Calculated properties

Crystal & Space group & Theory & Result \\
\hline
monoclinic AlTlI$_{4}$ & P2$_{1}$/c, no. 14 & r2SCAN+rVV10 & nearest neighbours (Al–I) 2.55 Å; nearest neighbours (Tl–I) 3.52 Å \\
monoclinic W$_{4}$VTi & C2/m, no. 12 & r2SCAN & nearest neighbours (W–W) 2.67 Å; nearest neighbours (V–W) 2.70 Å; nearest neighbours (Ti–W) 2.73 Å \\
orthorhombic IrTa$_{2}$Ti & Ama2, no. 40 & r2SCAN & nearest neighbours (Ti–Ta) 2.53 Å; nearest neighbours (Ta–Ta) 2.56 Å; nearest neighbours (Ta–Ir) 2.83 Å \\
cubic Zn$_{2}$NiTi & F-43m, no. 216 & r2SCAN & nearest neighbours (Ni–Zn) 2.57 Å; nearest neighbours (Ti–Ni) 2.57 Å; nearest neighbours (Ti–Zn) 2.57 Å \\
monoclinic RuMgLi$_{2}$O$_{4}$ & P2/m, no. 10 & r2SCAN & nearest neighbours (Ru–O) 1.96 Å; nearest neighbours (Mg–O) 2.05 Å; nearest neighbours (Li–O) 2.06 Å \\
cubic Sn$_{4}$V & Im-3m, no. 229 & r2SCAN & nearest neighbours (V–Sn) 2.75 Å \\
orthorhombic SnGa$_{2}$ZnBa & Imm2, no. 44 & r2SCAN & nearest neighbours (Zn–Ga) 2.55 Å; nearest neighbours (Zn–Sn) 2.74 Å; nearest neighbours (Ba–Ga) 3.51 Å \\
orthorhombic Ni$_{17}$Ca$_{5}$Ge$_{8}$ & Amm2, no. 38 & r2SCAN & nearest neighbours (Ni–Ge) 2.31 Å; nearest neighbours (Ni–Ni) 2.41 Å; nearest neighbours (Ca–Ni) 2.80 Å \\
monoclinic LaAgRbBr$_{5}$ & C2/c, no. 15 & r2SCAN+rVV10 & nearest neighbours (Ag–Br) 2.68 Å; nearest neighbours (La–Br) 2.91 Å; nearest neighbours (Rb–Br) 3.34 Å \\
monoclinic AuFeBr$_{5}$ & C2/c, no. 15 & r2SCAN+U+rVV10 & nearest neighbours (Fe–Br) 2.29 Å; nearest neighbours (Au–Br) 2.48 Å \\
Tl3CrNp2Te6 & C2/m & r2SCAN+rVV10 & nearest neighbours (Cr–Te) 2.84 Å; nearest neighbours (Np–Te) 3.13 Å; nearest neighbours (Tl–Te) 3.39 Å \\
triclinic Na$_{2}$B$_{2}$O$_{4}$(OH)$_{4}$·6H$_{2}$O & P-1, no. 2 & r2SCAN+rVV10 & nearest neighbours (H–O) 0.97 Å; nearest neighbours (B–O) 1.43 Å; nearest neighbours (O–O) 1.47 Å; nearest neighbours (Na–O) 2.30 Å \\
orthorhombic Sr$_{6}$SbSe$_{4}$ & Cmcm, no. 63 & r2SCAN+rVV10 & nearest neighbours (Sr–Se) 3.04 Å; nearest neighbours (Sr–Sb) 3.31 Å \\
monoclinic PtPdRb$_{4}$As$_{2}$ & C2/m, no. 12 & r2SCAN+rVV10 & nearest neighbours (Pt–As) 2.41 Å; nearest neighbours (Pd–As) 2.46 Å; nearest neighbours (Rb–As) 3.47 Å \\
tetragonal Sn$_{6}$Ir$_{4}$Hf & I-42m, no. 121 & r2SCAN & nearest neighbours (Ir–Sn) 2.59 Å; nearest neighbours (Hf–Ir) 3.04 Å \\
Fe2Pt2O7 & Fd-3m & r2SCAN+U & nearest neighbours (Pt–O) 1.98 Å; nearest neighbours (Fe–O) 2.10 Å \\
hexagonal Zn$_{2}$Rb$_{2}$AsP & P-6m2, no. 187 & r2SCAN+rVV10 & nearest neighbours (Zn–As) 2.39 Å; nearest neighbours (Zn–P) 2.39 Å; nearest neighbours (Rb–Zn) 3.58 Å \\
monoclinic VTa$_{2}$C$_{3}$ & C2/m, no. 12 & r2SCAN & nearest neighbours (V–C) 2.17 Å; nearest neighbours (Ta–C) 2.18 Å \\
TiTa5Mo6 & Immm & r2SCAN & nearest neighbours (Ta–Mo) 2.76 Å; nearest neighbours (Ti–Mo) 2.78 Å \\
tetragonal Al$_{3}$Fe$_{4}$ & I4/mmm, no. 139 & r2SCAN & nearest neighbours (Fe–Fe) 2.49 Å; nearest neighbours (Fe–Al) 2.52 Å \\
monoclinic Sc$_{6}$SiP$_{2}$Se$_{3}$ & C2/m, no. 12 & r2SCAN & nearest neighbours (Sc–P) 2.62 Å; nearest neighbours (Sc–Si) 2.64 Å; nearest neighbours (Sc–Se) 2.77 Å \\
tetragonal Ga$_{2}$Ag$_{2}$Mg & I4/mmm, no. 139 & r2SCAN & nearest neighbours (Ga–Ga) 2.64 Å; nearest neighbours (Ag–Ag) 2.72 Å; nearest neighbours (Mg–Ag) 2.97 Å \\
MnOF & R-3m & r2SCAN+U & nearest neighbours (Mn–O) 1.83 Å; nearest neighbours (Mn–F) 1.96 Å \\
rhombohedral Zn$_{2}$Ag$_{7}$Ca$_{3}$ & R-3m, no. 166 & r2SCAN & nearest neighbours (Ag–Zn) 2.67 Å; nearest neighbours (Ag–Ag) 2.82 Å; nearest neighbours (Ca–Zn) 3.27 Å; nearest neighbours (Ca–Ag) 3.28 Å \\